compound	symmetry	system	theory	remark	result
MgCu2SiS4	#121	-	an optimally tuned hybrid (PBE-based, with a spin-orbit correction)	-	theoretical Eg^dir − Eg (optimally tuned hybrid) 0.00 eV
Cu2BaO2	#141	permittivity: HSE06	an optimally tuned hybrid (PBE-based, from HSE06's permittivity, with a spin-orbit correction)	-	theoretical Eg^dir − Eg (optimally tuned hybrid) 0.00 eV
HgAgSeF	#51	-	an optimally tuned hybrid (PBE-based, with a spin-orbit correction)	-	theoretical Eg^dir − Eg (optimally tuned hybrid) 0.00 eV
AgNd3SiS7	#173	-	an optimally tuned hybrid (PBE-based)	4f levels left out	theoretical Eg^dir − Eg (optimally tuned hybrid) 0.18 eV; optimally tuned short-range exact-exchange fraction 29.6 %; WF spread Ω for the orbital used to tune the hybrid 2.50 Å²
Ti3PbO7	#11	-	an optimally tuned hybrid (PBE-based, with a spin-orbit correction)	-	theoretical Eg^dir − Eg (optimally tuned hybrid) 0.36 eV
rubidium peroxide	#71	-	an optimally tuned hybrid (PBE-based, with a spin-orbit correction)	-	theoretical Eg^dir − Eg (optimally tuned hybrid) 0.09 eV
wurtzite-derived Mg2SbN3	-	-	an optimally tuned hybrid (PBE-based, with a spin-orbit correction)	-	theoretical Eg^dir − Eg (optimally tuned hybrid) 0.00 eV
Al5As3S3	Pmm2	-	an optimally tuned hybrid (PBE-based, with a spin-orbit correction)	-	theoretical Eg^dir − Eg (optimally tuned hybrid) 0.00 eV
AlIn2P3	#9	-	an optimally tuned hybrid (PBE-based, with a spin-orbit correction)	-	theoretical Eg^dir − Eg (optimally tuned hybrid) 0.00 eV
high-temperature clinoenstatite (magnesium metasilicate)	#15	-	an optimally tuned hybrid (PBE-based)	-	theoretical Eg^dir − Eg (optimally tuned hybrid) 0.15 eV; optimally tuned short-range exact-exchange fraction 37.4 %; WF spread Ω for the orbital used to tune the hybrid 0.83 Å²
HfSr6O8	#225	-	an optimally tuned hybrid (PBE-based, with a spin-orbit correction)	-	theoretical Eg^dir − Eg (optimally tuned hybrid) 0.00 eV
K2NiF4-type AlNdCaO4	#107	-	an optimally tuned hybrid (PBE-based)	4f levels left out	theoretical Eg^dir − Eg (optimally tuned hybrid) 0.56 eV; optimally tuned short-range exact-exchange fraction 28.2 %; WF spread Ω for the orbital used to tune the hybrid 1.16 Å²
AgSbS16F6	C2/c	-	an optimally tuned hybrid (PBE-based, with a spin-orbit correction)	-	theoretical Eg^dir − Eg (optimally tuned hybrid) 0.04 eV
chalcopyrite copper indium sulfide	#122	-	an optimally tuned hybrid (PBE-based, with a spin-orbit correction)	-	theoretical Eg^dir − Eg (optimally tuned hybrid) 0.00 eV
SrScIO6	P-31c	-	an optimally tuned hybrid (PBE-based, with a spin-orbit correction)	-	theoretical Eg^dir − Eg (optimally tuned hybrid) 0.16 eV
AsTeSe2	#1	-	an optimally tuned hybrid (PBE-based, with a spin-orbit correction)	-	theoretical Eg^dir − Eg (optimally tuned hybrid) 0.17 eV
ScBiSe3	#62	-	an optimally tuned hybrid (PBE-based, with a spin-orbit correction)	-	theoretical Eg^dir − Eg (optimally tuned hybrid) 0.08 eV
CuP2	P21/c	-	an optimally tuned hybrid (PBE-based, with a spin-orbit correction)	-	theoretical Eg^dir − Eg (optimally tuned hybrid) 0.02 eV
Ca4ZrN4	P-1	-	an optimally tuned hybrid (PBE-based, with a spin-orbit correction)	-	theoretical Eg^dir − Eg (optimally tuned hybrid) 0.08 eV
NaYMo2O8	I-4	-	an optimally tuned hybrid (PBE-based, with a spin-orbit correction)	-	theoretical Eg^dir − Eg (optimally tuned hybrid) 0.02 eV
RbMgSbO4·6H2O	Pmn21	-	an optimally tuned hybrid (PBE-based, with a spin-orbit correction)	-	theoretical Eg^dir − Eg (optimally tuned hybrid) 0.03 eV
ZnCa2N2	#139	-	an optimally tuned hybrid (PBE-based, with a spin-orbit correction)	-	theoretical Eg^dir − Eg (optimally tuned hybrid) 0.31 eV
schafarzikite-type zinc antimonite	-	-	an optimally tuned hybrid (PBE-based, with a spin-orbit correction)	-	theoretical Eg^dir − Eg (optimally tuned hybrid) 0.03 eV
AsTeS2	#1	-	an optimally tuned hybrid (PBE-based, with a spin-orbit correction)	-	theoretical Eg^dir − Eg (optimally tuned hybrid) 0.21 eV
HfSr2O4	#138	-	an optimally tuned hybrid (PBE-based, with a spin-orbit correction)	-	theoretical Eg^dir − Eg (optimally tuned hybrid) 0.04 eV
bismuth scandate	#15	-	an optimally tuned hybrid (PBE-based, with a spin-orbit correction)	-	theoretical Eg^dir − Eg (optimally tuned hybrid) 0.16 eV
Al3AsSe3	#8	-	an optimally tuned hybrid (PBE-based, with a spin-orbit correction)	-	theoretical Eg^dir − Eg (optimally tuned hybrid) 0.00 eV
Al2MgSiN4	#121	-	an optimally tuned hybrid (PBE-based)	-	theoretical Eg^dir − Eg (optimally tuned hybrid) 0.20 eV; optimally tuned short-range exact-exchange fraction 28.2 %; WF spread Ω for the orbital used to tune the hybrid 1.31 Å²
Ba3SrNb2O9	P63/m	-	an optimally tuned hybrid (PBE-based, with a spin-orbit correction)	-	theoretical Eg^dir − Eg (optimally tuned hybrid) 0.02 eV
Nb2Sr3O8	#166	-	an optimally tuned hybrid (PBE-based, with a spin-orbit correction)	-	theoretical Eg^dir − Eg (optimally tuned hybrid) 0.04 eV
Sc4Sr3O9	#155	-	an optimally tuned hybrid (PBE-based, with a spin-orbit correction)	-	theoretical Eg^dir − Eg (optimally tuned hybrid) 0.04 eV
Cu2CdSiTe2S2	C2	-	an optimally tuned hybrid (PBE-based, with a spin-orbit correction)	-	theoretical Eg^dir − Eg (optimally tuned hybrid) 0.00 eV